DFT results

[GLLB-SC] CO2 (carbon dioxide) (space group P42/mnm, No. 136), under 1 GPa: calculated direct gap Eg,dir = 11.50 eV
[SevenNet-l3i5 (machine-learned potential)] Fe3Ir2PdNi6 (space group Pmm2, No. 25), (001)-plane biaxial strain: +2.4%: ΔE vs. the undeformed cell = 9.129 meV per atom, average in-plane normal stress (+ tensile, − compressive) = 4.746 GPa
[r2SCAN] MoRu3Ni2 (space group Amm2, No. 38), under uniaxial strain of +2% in the [100] direction, other dimensions fixed: calculated band gap = 0.00 eV
[PBEsol] L10 TiIr, +0.8% axial strain in the [110] direction: DOS within ~0.2 eV of EF = 0.978 states/eV per atom, Fermi-surface average of vF = 4.285 10⁵ m/s, ΔE vs. the undeformed cell = 0.489 meV per atom, longitudinal stress in uniaxial tension (+) or compression (−) = 1.555 GPa
[PBEsol] ordered Mg0.4Hg0.4Zn0.2Te (space group I-4m2, No. 119), (001)-plane biaxial strain: +1%: cell volume per atom = 33.0 Å3/atom
[r²SCAN+rVV10] MoCrGaC (space group P-3m1, No. 164): enthalpy of formation = -0.08 eV per atom
[SCAN] HgSnSeTe (space group P3m1, No. 156): DOS within ~0.2 eV of EF = 0.240 states/eV per atom
[PBEsol] FeMgIn3 (space group Pm-3m, No. 221) (remark: not the ground state; doubtful): enthalpy of formation = 0.23 eV per atom
[rVV10] InSnCrCl6 (space group P3, No. 143), under +1.5% shear between [1-100] and [11-20] (remark: doubtful): harmonic average of the effective mass of holes over crystal directions = 2.607 m_e
[HSE06] TaMoSi3C5 (space group P3m1, No. 156): calculated band gap = 0.00 eV
[SevenNet-0 (machine-learned potential)] NiPtSn8 (space group C222, No. 21): isotropic shear modulus μ (Hill approximation) = 11.47 GPa, Hill Young's modulus EH = 32.22 GPa, VRH Poisson's ratio = 0.404, aggregate compressional wave velocity VP = 2.928 km/s, shear sound speed (polycrystalline) = 1.174 km/s, Debye temperature derived from elastic moduli = 137.2 K
[PET-OMat-S (machine-learned potential)] Fe5CoNi6 (space group Cmmm, No. 65): B0 = 176 GPa
[HSE06] beta-cristobalite silica (space group I-42d, No. 122), under +6.75% shear between [100] and [001]: ⟨dNN⟩ = 1.609 Å, minimum first-shell distance around Si = 1.607 Å, largest Si–ligand distance in the first coordination shell = 1.613 Å
[r²SCAN-L] BaSrCu3O5 (space group C2/m, No. 12), ordered C2/m structure with 80% unlike-atom pairs: DOS within ~0.4 eV of EF = 0.271 states/eV per atom
[LDA (VWN)] AuCu3-type GdSn3 (remark: not the ground state; doubtful): Fermi-surface average of vF = 4.994 10⁵ m/s
[HSE06] Cu6PbWSe8 (space group F-43m, No. 216): calculated direct gap Eg,dir = 0.418 eV
[PBEsol] Fe2RhMn3Ni2 (space group R3m, No. 160) (remark: doubtful): cell volume per atom = 10.9 Å3/atom
[rVV10] C18H10Cl2As2O4 (space group P21/c, No. 14): B0 = 17 GPa
[r2SCAN] Ta3FeCo7Sn (space group R3m, No. 160), under 3 GPa: calculated band gap = 0.00 eV
[DSH] KH2I (space group P21/m, No. 11): calculated direct gap Eg,dir = 7.569 eV
[BEEF-vdW] CoPtNi3Al3 (space group Amm2), +1% biaxial strain in the (010) plane: DOS within ~0.2 eV of EF = 0.623 states/eV per atom
[PBEsol] Ca3Ga (space group P4/mmm, No. 123): DOS within ~0.2 eV of EF = 0.836 states/eV per atom, Fermi-surface average of vF = 3.886 10⁵ m/s, isotropic shear modulus μ (Hill approximation) = 16.61 GPa, Hill Young's modulus EH = 40.93 GPa, C11 = 53.22 GPa, C12 = 5.94 GPa
[PBEsol] Ga6AsP5 (space group C222), +0.8% uniaxial strain along [010]: cell volume per atom = 20.5 Å3/atom
[LDA] LiH3O2 (space group C2/m, No. 12), +1.5% (001) biaxial strain, out-of-plane dimension fixed: ΔE vs. the undeformed cell = 1.125 meV per atom, average in-plane normal stress (+ tensile, − compressive) = 1.732 GPa